* orthorhombic Sc3PtSi3 (space group Pnma): r2SCAN meta-GGA mean E_vac for a set of vacancies 1.83 eV
* rhombohedral InGeO2 (space group R-3m), (11-20) surface plane: r2SCAN meta-GGA surface energy 0.4 J m⁻²
* orthorhombic Ba3ZnO4 (space group Pnma), face: (1 0 1): a search for surface states (r2SCAN) computed surface band gap 2.36 eV
* chalcopyrite Ga0.5Al0.5P, (211) surface plane: r2SCAN meta-GGA surface energy 1.2 J m⁻²
* Dy2CdS4 (space group Fd-3m): r2SCAN meta-GGA ρ 5.30 g/cm^3, formation energy ΔEcp relative to the most competing phases -1 meV/atom; vs experiment: density 5.22 g/cm³ (spinel, experimental)
* trigonal Co2AlGe2 (space group P-3m1): r2SCAN meta-GGA surface energy γ of the lowest-energy face in its most stable termination 1.03 J m⁻², work function Φ for the most stable facet and termination 4.94 eV
* trigonal Sc2ZrOs2Cd (space group P-3m1): r2SCAN meta-GGA surface energy γ of the lowest-energy face in its most stable termination 1.23 J m⁻², work function Φ for the most stable facet and termination 2.89 eV
* orthorhombic InAl2N3 (space group Cmc21), neutral v_N: r2SCAN meta-GGA (remark: unsure) change in total supercell magnetisation on introducing a vacancy 0.00 μB
* Mg3Rh3Ga (space group I4mm), (001) surface: RPBE RPBE ΔE_ads(*Cl) -1.69 eV
* tetragonal La16Si11Sb (space group P-4): r2SCAN meta-GGA volume per atom 29 Å³ per atom
* P4S6 (space group P21/m): r2SCAN+rVV10 formation energy per atom -0.2 eV atom⁻¹; vs experiment: P2S3 (phase not stated): formation enthalpy -19.2 kcal/mol, or -0.167 eV/atom (relative to white phosphorus)
* tetragonal LaVO4 (space group I41/amd): r2SCAN meta-GGA ρ 4.63 g/cm^3, formation energy ΔEcp relative to the most competing phases -172 meV/atom, atomisation energy per atom 6.60 eV atom⁻¹
* GdIrGe (space group Pnma): r2SCAN meta-GGA ρ 12.27 g/cm^3, formation energy ΔEcp relative to the most competing phases -22 meV/atom, atomisation energy per atom 5.94 eV atom⁻¹, total density of states (TDOS) at EF 0.39 per eV per atom
* cubic FeTeSe (space group P213), neutral v_Se: r2SCAN meta-GGA change in total supercell magnetisation on introducing a vacancy 0.29 μB
* tetragonal Ta2Sn (space group I4/mmm), (110) surface plane: the study of adsorption in HSE06 (starting from r2SCAN's structures) ΔE_O* (HSE06) -1.75 eV
* orthorhombic Ca3PdAs2 (space group Pnma): r2SCAN+rVV10 bulk elastic modulus 55 GPa